[r2SCAN] K2Li2SnTe4 (space group Fmm2), (110) surface, 4.3 Å film (remark: doubtful: it includes the strain energy of another functional's geometry): surface energy γ = 0.24 J/m²
[r2SCAN+rVV10] Ba2CuGe2O7 (space group P-421m): computed widest band gap in the vicinity of the Fermi level = 1.332 eV, computed gap between the highest occupied and lowest unoccupied levels = 1.075 eV
[r2SCAN+rVV10] paratellurite (tellurium dioxide), Cu substitutional on Te, 1 out of 16: total spin moment per cell = 0.980 Bohr magnetons, maximum site-projected spin moment = 0.155 Bohr magnetons
[HSE06] La3Cu (space group Imm2): average DOS within approximately ±0.2 eV of the Fermi level = 0.866 states/eV per atom, mean carrier speed at the Fermi energy = 3.134 10⁵ m/s
[PET-MAD-S 1.6 (machine-learned potential)] cubic BeCd3Te4 (space group P-43m): Voigt–Reuss–Hill shear modulus = 17.65 GPa, Hill-averaged Young's modulus = 46.51 GPa, C11 = 57.79 GPa, C12 = 34.75 GPa, C44 = 23.50 GPa, Poisson's ratio (Hill) = 0.317
[r2SCAN] WB (space group C2/c), F substituting for B, 1 in 14: average DOS within approximately ±0.4 eV of the Fermi level = 0.371 states/eV per atom
[PET-OMat-S (machine-learned potential)] tetragonal ordered LaGa0.5Al3.5 (space group P4mm), Ce substitutional on La (next to 12 Al and 4 Ga), 1 out of 8: substitution energy = 0.39 eV
[HSE12] Fr2Se, (110)-oriented slab, t ≈ 15 Å, outermost Fr atoms replaced with Cs: EA = 1.41 eV
[PBEsol] orthorhombic ordered PbTe0.875Se0.125 (space group Fmm2): computed E_gap = 0.00 eV
[r2SCAN] Zn2Hg2TeSe3 (space group Cm): computed E_gap = 0.00 eV
[PBEsol+D3(BJ)] ZnBi2O4 (space group C2/m), (010) surface, 8.5 Å film: IP = 5.16 eV
[PBEsol+DMFT] Ta2Mo (space group C2/m): largest local d moment surviving at long times in the paramagnet = 0.056 Bohr magnetons, max. instantaneous d moment = 1.715 Bohr magnetons, quasiparticle mass enhancement = 1.023
[HSEsol] Sc3RuGa2Al3 (space group P-62m): average DOS within approximately ±0.2 eV of the Fermi level = 0.399 states/eV per atom
[PET-OMAD-S (machine-learned potential)] monoclinic Sr7CaSb2As2 (space group C2), middle dopant–dopant configuration: pairwise interaction energy ΔE_int (positive = repulsive) = -0.008 eV
[vdW-DF-cx] Ba2ZnSi3 (space group Fmmm), Mg substituting for Zn, 1 in 4 (remark: doubtful: it includes the strain energy of another functional's geometry): substitution energy = 0.42 eV
[HSE06] monoclinic RhTaO4 (space group P2/c): computed widest band gap in the vicinity of the Fermi level = 2.294 eV, computed gap between the highest occupied and lowest unoccupied levels = 2.294 eV
[HSE06] GaSn2Sb (space group I-42d) (remark: doubtful: it includes the strain energy of another functional's geometry): E_f = -0.03 eV atom⁻¹
[PBEsol] rhombohedral V6WO12(10-11) (space group R-3), 11.2 Å thick film: surface energy γ = 1.15 J/m²
[LDA] ordered Sn0.5Ge0.5Se2, Sb substitutional on Sn in a sheet, 1 out of 4 (remark: doubtful): electron work function = 5.74 eV
[r2SCAN+rVV10] hexagonal LiF2H (space group P63/mmc), neutral H self-interstitial, 32-atom host supercell: total spin moment per cell = 1 Bohr magnetons, maximum site-projected spin moment = 0.395 Bohr magnetons
[r2SCAN] orthorhombic Mg2PbSe2Te (space group Cmc21): Debye characteristic temperature from elastic data = 149.6 K
[r2SCAN+rVV10] tetragonal Zr4MnRh3(110) (space group P4/mmm), 9.1 Å thick film: computed E_gap = 0.00 eV
[DD-PBE0] monoclinic Y2ZnMnO6 (space group C2/m), Sb substitutional on Mn, 1 out of 4: computed widest band gap in the vicinity of the Fermi level = 2.278 eV, computed gap between the highest occupied and lowest unoccupied levels = 2.278 eV, total spin moment per cell = 10 Bohr magnetons, maximum site-projected spin moment = 3.416 Bohr magnetons
[HSE06] PtNiSi2 (space group P21/m): average DOS within approximately ±0.4 eV of the Fermi level = 0.237 states/eV per atom
[PBEsol] monoclinic TiTa2Te4(110) (space group C2/m), 10.4 Å thick film: surface energy γ = 0.82 J/m²
[r2SCAN] Sc5PtAu4 (space group P4/mmm), (101) surface, 13.2 Å film: surface energy γ = 1.50 J/m²
[r2SCAN] MoPt9In2 (space group P4/mmm), Cu substituting for Pt (site 3 of 4), 1 in 18: cell length a = 3.977 Å, lattice parameter c = 11.95 Å, average nearest-neighbor distance at the 12-coordinate dopant site = 2.818 Å, relative change in mean atomic volume = -0.709 %
[mBEEF] tetragonal Zr5TaSi4 (space group P4/m), neutral H at an interstitial site, 30-atom host supercell: average DOS within approximately ±0.4 eV of the Fermi level = 0.531 states/eV per atom
[HSE06] monoclinic RbAgGaF6(100) (space group C2), 11.5 Å thick film (remark: doubtful: it includes the strain energy of another functional's geometry): surface energy γ = 0.18 J/m²
[rev-vdW-DF2] rhombohedral ordered CdS0.4Se0.6(11-20) (space group R3m), 6.3 Å thick film: EA = 4.29 eV
[r2SCAN] rhombohedral Pb2AlTaO6 (space group R-3), Si substitutional on Al, 1 out of 4: substitution energy = 3.54 eV
[r2SCAN] orthorhombic ordered Ta0.5Nb1.5Ga (space group Amm2): mean bond length at the Ta site for 10-fold coordination = 2.844 Å